crystal  symmetry  method  remark  mixing enthalpy with respect to P-3m1 Ba3Hf2MnO9 and P-3m1 Ba3Ti2MnO9 [meV atom⁻¹]
Ba3HfTiMnO9  P3m1  r2SCAN meta-GGA  doubtful: it includes the strain energy of another functional's geometry  -0.324